Cs2MgFeC6N6 (Fm-3m, no. 225), neutral missing C atom, calculated in a cell of 32 atoms by GGA-PBEsol -> net spin moment of the cell 2 μB, largest spin moment on one atom 1.117 μB